α-cristobalite SiO2(101) with 4.9 single silanols per nm², C atom (in C4H10AlO4; bonded to 2 O and 2 C) of the adsorbed product of the step O-AlMe(OiPr)* + O3 → O-AlMe(OCMe2-OOOH)* (earlier: AlMe2(OiPr) monomer binds at O-H and loses Me as CH4), coverage 0.61 per nm²; r²SCAN ΔSCF on r²SCAN+rVV10 geometries (remark: not checked against measurements; the product may have lower forms); shift in carbon 1s binding energy from that of carbon bonded to H, O and 2 C in an isolated AlMe2(OiPr) molecule 1.39 eV; initial-state part of the C 1s shift (relative to C bonded to H, O and 2 C in gaseous AlMe2(OiPr)) 2.15 eV; final-state (screening) part of the C 1s shift (relative to C bonded to H, O and 2 C in gaseous AlMe2(OiPr)) -0.76 eV
hydroxylated MgO(111) surface with 13.1 bridging OH groups per nm², C atom (in C2F3O2; bonded to 2 O and C) of the adsorbed product of the step OH* + CF3COOH → O2CCF3* + H2O, surface concentration Γ = 1.09 nm⁻²; HSE06 ΔSCF on r²SCAN+rVV10 geometries (remark: not checked against measurements; the product may have lower forms; less sure, as electrons probably drifted into a level that the hole pulls down); C 1s XPS chemical shift referenced to the C atom bonded to C and 2 O in the free CF3COOH molecule -4.23 eV
(2×2)-O_hcp/Ru(0001) at θ_O = 0.25, C atom (in C9H9O3Ru; bonded to 2 H, C and Ru; C-C 1.42 Å, C-Ru 2.25 Å) of the adsorbed product of the step Ru(dmbd)(CO)3 → C9H9O3Ru* + H* (Ru(dmbd)(CO)3 dissociates at a C-H bond of one of the diene's methyls; dmbd = 2,3-dimethylbutadiene), surface concentration Γ = 0.99 nm⁻²; PBEsol ΔSCF on r²SCAN+rVV10 geometries (remark: not checked against measurements; the product may have lower forms); core-level C 1s binding-energy shift (relative to C bonded to 2 H, C and Ru in gaseous Ru(dmbd)(CO)3, after adding the adsorbate-free surface's work function) -0.20 eV
nitrided SiO2 on the polar faces of 4H-SiC, C atom (bonded to 4 Si at 1.87 to 1.94 Å; 1.4 Å into the 4H-SiC from the interface at the Si face (0001) of 4H-SiC) in a stack; PBEsol ΔSCF on HSE06 geometries (remark: atoms' shifts narrowly missed their lab check; one small model of the interface); C 1s CLS vs. mean BE inside 4H-SiC 0.04 eV; C 1s BE shift excluding final-state screening, referenced to the mean line in the interior of the 4H-SiC -0.04 eV; C 1s binding-energy shift due to final-state effects (reference: average line inside the 4H-SiC) 0.08 eV